{"formula": "rutile (titanium dioxide)", "case": "F_O, charge 0, spin 1/2, about Cs symmetry, nucleus: Ti with 6 O at 1.88 to 2.01 Å, 2.84 Å from the atom with the most spin", "xc": "PBEsol on HSE06 geometries", "remark": "hardly checked against measurements for such a metal; much of the isotropic part may be the PAW potential's error; the orbital term is left out, and may be large", "isotropic ⁴⁷Ti hyperfine coupling a [MHz]": 4.92}